NbBiS2 (P63/mmc, #194) by r²SCAN → volume 22 Å³/atom